Task: estimate the ωB97M-V/SMD//B3LYP-D4 with no outer waters result for [Co(C₃H₄N₂)(H₂O)₅]³⁺(aq) (octahedral, singlet, ligand bound by 1 ring N, protonated at ring N; ligand, in any protonation state: imidazole) (remark: a species may have a lower form).
Answer: energy of the highest occupied molecular orbital -9.731 eV, orbital energy of the possibly diffuse LUMO -1.366 eV, ΔG_solv (implicit solvent) -1854.8 kJ/mol and dipole moment about the center of mass 10.45 D